DFT results

formula; case; theory; remark; heat of reaction at 298 K (ΔH) [eV]
reaction Ru(CH2CHCHCH2)(PhEt)(g) + 8 N2O(g) → Ru(s) + PhEt(g) + 4 CO2(g) + 3 H2(g) + 8 N2(g); PhEt: ethylbenzene; ωB97M-V with measured sublimation enthalpies; this method missed its lab check; -25.56